When Ni₂Pd₂SnSi (P4mm) is calculated with r2SCAN, the average Bader volume per Ni atom is 11.9 Å3, the average Bader volume per Pd atom is 17.2 Å3, the average Bader volume per Sn atom is 16.6 Å3 and the average Bader volume per Si atom is 10.6 Å3.

When Sr₄Ge₅Si₂ (P2/m) is calculated with r2SCAN, the average Bader volume per Sr atom is 20.0 Å3, the average Bader volume per Ge atom is 29.4 Å3 and the average Bader volume per Si atom is 25.4 Å3.

When SrMnSbO6 (P312) is calculated with r²SCAN+U, the average Bader volume per Sr atom is 17.7 Å3, the average Bader volume per Mn atom is 6.5 Å3, the average Bader volume per Sb atom is 9.0 Å3 and the average Bader volume per O atom is 15.0 Å3.

When MoMnCo₆ (Pmm2) is calculated with r2SCAN, the average Bader volume per Mo atom is 13.5 Å3, the average Bader volume per Mn atom is 10.5 Å3 and the average Bader volume per Co atom is 11.4 Å3.

We ran r2SCAN on Ba₃Pt₇Sn₂ (R-3m) and found that its average Bader volume per Ba atom is 23.4 Å3, its average Bader volume per Pt atom is 22.6 Å3 and its average Bader volume per Sn atom is 17.0 Å3.

When Mn₃Ni (Pmmn) is calculated with r2SCAN, the average Bader volume per Mn atom is 12.6 Å3 and the average Bader volume per Ni atom is 14.5 Å3.

We ran r2SCAN on In₂O(TeO₃)₂ (C2/c) and found that its average Bader volume per In atom is 12.3 Å3, its average Bader volume per Te atom is 19.3 Å3 and its average Bader volume per O atom is 15.4 Å3.

When SrAg9Bi2 (R-3m) is calculated with r2SCAN, the average Bader volume per Sr atom is 19.7 Å3, the average Bader volume per Ag atom is 20.0 Å3 and the average Bader volume per Bi atom is 28.7 Å3.

We ran r²SCAN+U+rVV10 on K₂PbCuCl₆ (P2₁/c) and found that its average Bader volume per K atom is 20.9 Å3, its average Bader volume per Pb atom is 23.2 Å3, its average Bader volume per Cu atom is 10.7 Å3 and its average Bader volume per Cl atom is 31.2 Å3.

We ran r2SCAN on SrIn₂Ge₂ (P-3m1) and found that its average Bader volume per Sr atom is 20.4 Å3, its average Bader volume per In atom is 25.2 Å3 and its average Bader volume per Ge atom is 31.5 Å3.

When TaRu₇ (P-6m2) is calculated with r2SCAN, the average Bader volume per Ta atom is 12.1 Å3 and the average Bader volume per Ru atom is 14.3 Å3.

We ran r2SCAN on FePdPt (C2/c) and found that its average Bader volume per Fe atom is 10.4 Å3, its average Bader volume per Pd atom is 15.0 Å3 and its average Bader volume per Pt atom is 17.6 Å3.

When Ca₂LaZn (P4mm) is calculated with r2SCAN, the average Bader volume per Ca atom is 26.8 Å3, the average Bader volume per La atom is 43.1 Å3 and the average Bader volume per Zn atom is 38.6 Å3.

We ran r²SCAN+rVV10 on CaYbAsCl (R3m) and found that its average Bader volume per Ca atom is 14.4 Å3, its average Bader volume per Yb atom is 17.6 Å3, its average Bader volume per As atom is 37.3 Å3 and its average Bader volume per Cl atom is 31.0 Å3.

We ran r2SCAN on La₂AlSi₂ (P4/mbm) and found that its average Bader volume per La atom is 23.1 Å3, its average Bader volume per Al atom is 20.8 Å3 and its average Bader volume per Si atom is 25.8 Å3.

We ran r²SCAN+rVV10 on C21H10BrClMnNO4 (P-1) and found that its average Bader volume per Cl atom is 30.3 Å3.